crystal  symmetry  case  method  defect formation energy [eV]
Ba<sub>2</sub>Hf<sub>7</sub>O<sub>16</sub>  #148  neutral hafnium-site vacancy (6-fold site), 25-atom supercell, elemental reference states  SevenNet-0 (machine-learned potential)  17.3